DFT results

With r2SCAN+rVV10, we obtain for the band of the O-H stretch of weakly hydrogen-bonded OH bonded to Si (one mode per cell) at the reacting site before the step O-H* + O-Ru(C5H5)* → (O)2Ru* + CpH (earlier: RuCp2 binds at O-H and loses Cp as CpH) on amorphous SiO2 with 4.1 OH per nm² (1.5 nm² cell) (remark: one small patch, and a learned potential made the glass) a mean length of the bonds involved in the stretch of 0.965 Å, an axial component of the bond's Cartesian interatomic force constant of 48.1 eV/Å² and a length of the H···O hydrogen bond of 2.27 Å.